Computed values

| Compound | Symmetry | Case | experimental value | Method | Remark | Result |
|---|---|---|---|---|---|---|
| ScInGaN$_{3}$ | P3m1 | at 12 GPa | - | WC | - | average volume per atom 10.5 Å³/atom |
| BSe (boron monoselenide) | R$\bar{3}$m | on the lattice of BS | - | DD-r2SCANH | - | calculated smallest valence-to-conduction band gap at the same k-point 4.581 eV |
| HgCd$_{3}$S$_{3}$Se | R3m | - | - | BEEF-vdW | without LO-TO splitting | highest-frequency Γ mode without LO–TO splitting 272 cm⁻¹ |
| LaRhP | I4$_{1}$md | -1.6% uniaxial strain along [110] | unstrained LaRhP (I41md): a = 4.185 Å | r²SCAN | - | cell parameter a 4.121 Å; lattice constant c 14.45 Å; ρ 7.387 g/cm3; mean NN distance 2.627 Å; distance from phosphorus to the closest atom in its first coordination shell 2.388 Å; distance from P to its farthest first-shell neighbor 2.404 Å |
| ScFeB$_{2}$O$_{6}$ | R$\bar{3}$ | - | - | mTASK | not the ground state | maximum site-projected spin moment 4.349 μB |
| In$_{6}$GaP$_{7}$ | R3m | on the lattice of In6GaAs7 | - | HSE06 | - | calculated energy gap 0.72 eV |
| K3RbCdAs2 | R3m | - | - | GGA-PBEsol | - | reciprocal of the direction-averaged inverse hole effective mass 1.772 m_e; G$_{H}$ 7.53 GPa; Young's modulus E in the Hill approximation 19.39 GPa; c$_{11}$ 27.29 GPa; c$_{12}$ 9.53 GPa |
| La2SbSe | P4/mmm | - | - | r²SCAN | - | enthalpy of formation -1.89 eV per atom |